Calculated properties

DFT (PBEsol) predicts that ordered Na$_{0.5}$Li$_{0.5}$Se (No. 194) has an electron band mass of 0.28 m_0.
DFT-LDA gives HfZr3O8 (C222) an electron band mass of 0.59 m_0.